DFT results

With r²SCAN+rVV10, we obtain for a C atom (in C8H21N2Si; bonded to N and 3 C; one of 2 alike) of reacted SiH2(NHtBu)2 (split into C8H21N2Si (on Cu and O) and OH (with O from the slab, with no bond to the surface)) on bare Cu2O(111) (coverage 0.81 per nm²) (remark: another termination may be more stable; the surface is metastable, as it has a lower form; includes a rearrangement of the slab; other products may be lower) a C–N bond length of 1.47 Å, a shortest C–C bond of 1.53 Å, a maximum bond distance r_max(C–C) of 1.54 Å and a height above the topmost non-hydrogen atom of the adsorbate-free surface of 2.5 Å.